Computed values

Calculations on Nb2Mo3 (space group C2/m) (+1% uniaxial strain along [100]) with MACE-MPA-0 (machine-learned potential) yield an energy relative to the unstrained structure of 0.772 meV atom⁻¹ and a stress along the uniaxial loading direction (positive for tension) of 1.469 GPa.

With PET-OMAD-S (machine-learned potential), we obtain for In3P2As (space group Cm) (Cm ordered phase, 44% dissimilar pairs) an E − E(Cm order, 50% unlike pairs) of 1.767 meV atom⁻¹.

Calculations on Ti2PtPdSi4 (space group Pm) (-1.2% biaxial strain in the (100) plane) with WC yield an average volume per atom of 15.2 A^3/atom.

Calculations on ScGaZnO4 (space group R3m) with GGA-PBE yield a calculated minimum direct band gap of 2.262 eV.

With GFN1-xTB (tight binding), we obtain for Ti4MoC5 (space group R-3m) (+1% uniaxial strain along [0001]) an energy relative to the unstrained structure of 0.907 meV atom⁻¹ and a stress along the uniaxial loading direction (positive for tension) of 2.792 GPa.

With PET-OMat-S (machine-learned potential), we obtain for AlGa7Zn4 (space group Amm2) an average volume per atom of 18.9 A^3/atom.

Calculations on GeSiCSn (space group Pmm2) with PBE+D3 yield an average volume per atom of 18.4 A^3/atom.

With LAK, we obtain for SnGeSi (space group Imm2) (+2% uniaxial strain along [100]) an energy relative to the unstrained structure of 3.621 meV atom⁻¹ and a stress along the uniaxial loading direction (positive for tension) of 2.140 GPa.